DFT results

Sc3Au4Zn2In2 in #164
functional: DFT-r2SCAN
3d orbital population per Sc atom (occupied states): 1.9
normalized first moment of the occupied Sc 3d projected density of states about E_F: -2.05 eV
5d orbital population per Au atom (occupied states): 9.6
normalized first moment of the occupied Au 5d projected density of states about E_F: -5.10 eV
3d orbital population per Zn atom (occupied states): 10
normalized first moment of the occupied Zn 3d projected density of states about E_F: -7.36 eV

AcCdBiO in #129
functional: r²SCAN+rVV10
actinium electric field gradient (V_zz): 30.5 ×10²¹ V/m²
asymmetry parameter η of the Ac EFG tensor: 0.00
cadmium electric field gradient (V_zz): -2.52 ×10²¹ V/m²
asymmetry parameter η of the Cd EFG tensor: 0.00
bismuth electric field gradient (V_zz): 25.2 ×10²¹ V/m²
asymmetry parameter η of the Bi EFG tensor: 0.00

MnWN2 in #57
functional: DFT-r2SCAN
net spin moment: 0.00 μB/atom

CsPbVS4 in #11
functional: r²SCAN+rVV10
m*_h,b: 1.3 m_0
hole effective mass at 7° from the a* axis: 2.2 m_0
hole effective mass m_h* at 7° from [001]: 3.5 m_0